Sc2HfInC (P4/mmm, no. 123) by r2SCAN meta-GGA => reflectance (450 nm) 56 %, reflectance (550 nm) 49 %, reflectance (633 nm) 47 %, reflectance (650 nm) 47 %
Hg4Br (C2/m, no. 12) by r²SCAN+rVV10 => reflectance (450 nm) 48 %, reflectance (550 nm) 44 %, reflectance (633 nm) 44 %, reflectance (650 nm) 45 %
La5YN5 (C2/m, no. 12) by r2SCAN meta-GGA => reflectance (450 nm) 27 %, reflectance (550 nm) 23 %, reflectance (633 nm) 18 %, reflectance (650 nm) 17 %
La3Mg3IrPd2 (P-62m) by r2SCAN meta-GGA => reflectance (450 nm) 46 %, reflectance (550 nm) 47 %, reflectance (633 nm) 61 %, reflectance (650 nm) 63 %